Computed values

Mn diffusion along the coincidence interface of Rh(111) with β-Si3N4(0001) (commensurate 25:3 interface supercell, rotated 30°, Si3N4 strained 2%/2%) was studied in r2SCAN (remark: this method missed its lab check; an idealized interface), where its energy of substitutional Mn above the most favourable Mn configuration there equals 0.00 eV, its relative stability of the Mn_Rh–V_Rh pair (energy above the most stable Mn state there) equals 0.72 eV and its E(Mn interstitial or interstitialcy) − E(most stable Mn state there) equals 0.46 eV.